First-principles data

Formula; Space group; System; measured; Method; Remark; Result
Sr2Ag2In; -; (101)-oriented film, about 9 Å thick, orientation given in the ordered crystal's axes, with barium in place of the outermost strontium; -; HSE; -; density of states within about 0.2 eV of the Fermi level 0.524 states/eV per atom
RhPt3(100) surface; I4/mmm; film thickness 3.9 Å; -; r2SCAN+SOC; doubtful; density of states within about 0.2 eV of the Fermi level 1.474 states/eV per atom
YVO3(001) surface; Pnma; film thickness 10.4 Å; -; r²SCAN; -; "density of states within about 0.2 eV of the Fermi level 0.241 states/eV per atom; spin polarisation near the Fermi level 100 %; largest spin moment on one atom 1.618 μB"
Ta4AlGe(100) surface; I422; film thickness 12.5 Å; -; r²SCAN; -; density of states within about 0.2 eV of the Fermi level 0.641 states/eV per atom
TaNb2Mo3(101) surface; P4/mmm; film thickness 12.1 Å; -; GGA-PBEsol; -; density of states within about 0.2 eV of the Fermi level 0.863 states/eV per atom
BaHfAs2; R-3m; -; -; mBEEF; -; density of states within about 0.2 eV of the Fermi level 0.118 states/eV per atom
Co3Pt3Ni2(100) surface; Immm; film thickness 9.1 Å; -; GGA-PBEsol; -; "density of states within about 0.2 eV of the Fermi level 1.318 states/eV per atom; spin polarisation near the Fermi level -69.84 %; largest spin moment on one atom 1.998 μB"
BaIrO5(001) surface; P-1; film thickness 13.2 Å; -; MS-PBEl; -; density of states within about 0.2 eV of the Fermi level 0.685 states/eV per atom
Ti4RuCoCu2(110) surface; P4mm; film thickness 8.6 Å; -; GGA-PBEsol; -; "density of states within about 0.2 eV of the Fermi level 0.946 states/eV per atom; spin polarisation near the Fermi level -0.31 %; largest spin moment on one atom 0.770 μB"
Pt3AgCu8(001) surface; C2/m; film thickness 6.4 Å; -; GGA-PBEsol; doubtful; density of states within about 0.2 eV of the Fermi level 0.383 states/eV per atom
TiV2WN2; Imm2; (100) surface, 5.9 Å film; -; r2SCAN+SOC; -; density of states within about 0.2 eV of the Fermi level 0.895 states/eV per atom
BaSrAl2; Cmcm; -; -; GGA-PBEsol; -; density of states within about 0.2 eV of the Fermi level 0.683 states/eV per atom
Zn2InSb2(11-20) surface; P-3m1; film thickness 4.3 Å; -; r²SCAN; -; density of states within about 0.2 eV of the Fermi level 0.348 states/eV per atom
MnGaGe; I4/mmm; -; MnGaGe (Cu2Sb type, P4/nmm): ordered moment = 1.66 μB (for Mn, M(I) site); GGA-PBEsol; -; "density of states within about 0.2 eV of the Fermi level 0.602 states/eV per atom; spin polarisation near the Fermi level -55.36 %; largest spin moment on one atom 1.754 μB"
Ti2BN; Cmcm; -; -; GGA-PBEsol; -; density of states within about 0.2 eV of the Fermi level 0.347 states/eV per atom
La2CuSi; R3m; (11-20) surface, 4.2 Å film; -; HISS; -; density of states within about 0.2 eV of the Fermi level 0.663 states/eV per atom
WRuGe2; Fm-3m; -; -; r²SCAN; -; "density of states within about 0.2 eV of the Fermi level 1.133 states/eV per atom; mean Fermi velocity 3.557 10⁵ m/s"
VTe2; R3m; sheet, 2 layers; -; vdW-DF2; -; "density of states within about 0.2 eV of the Fermi level 0.282 states/eV per atom; spin polarisation near the Fermi level -58.40 %; largest spin moment on one atom 0.963 μB"
Y5Sc4In4(101) surface; I4/m; film thickness 13.2 Å; -; r²SCAN; -; density of states within about 0.2 eV of the Fermi level 1.004 states/eV per atom
TaNbWSi6(100) surface; Fmm2; film thickness 9.2 Å; -; HSE; -; density of states within about 0.2 eV of the Fermi level 0.266 states/eV per atom
ScAuAg(110) surface; I4mm; film thickness 5.0 Å; -; TM; -; density of states within about 0.2 eV of the Fermi level 0.907 states/eV per atom
IrPt(100) surface; P4/nmm; film thickness 9.6 Å; -; HISS+SOC; -; density of states within about 0.2 eV of the Fermi level 0.742 states/eV per atom
Ta2Au(100) surface; Fmmm; film thickness 9.1 Å; -; MS-PBEl; -; density of states within about 0.2 eV of the Fermi level 0.960 states/eV per atom
CaZnSi(11-20) surface; P63/mmc; film thickness 4.2 Å; -; GGA-PBEsol; -; density of states within about 0.2 eV of the Fermi level 0.223 states/eV per atom